First-principles data

* monoclinic ordered W<sub>0.5</sub>Mo<sub>0.5</sub>S<sub>2</sub> in Pm, -1% biaxial strain in the (001) plane: PBE+D3(BJ) lowest zone-center optical phonon frequency (negative if imaginary) 152.4 1/cm, relative permittivity ε<sub>r</sub> (electronic contribution, averaged over directions) 12.24, polarization-averaged long-wavelength refractive index 3.499
* Na4Zn4AsP3 in P-43m: SevenNet-0 (machine-learned potential) lowest zone-center optical phonon frequency (negative if imaginary) -66.75 1/cm
* monoclinic ZnSiO<sub>3</sub> (zinc metasilicate) in C2/m: GGA-PBE lowest zone-center optical phonon frequency (negative if imaginary) 105.2 1/cm
* tetragonal ZrO<sub>2</sub> (zirconia) in P4<sub>2</sub>/nmc, +2.4% uniaxial strain along [001], other dimensions held: rigid-ion Morse (force field) (remark: doubtful: this method may have relaxed the cell to another structure than the given one) lowest zone-center optical phonon frequency (negative if imaginary) 402.7 1/cm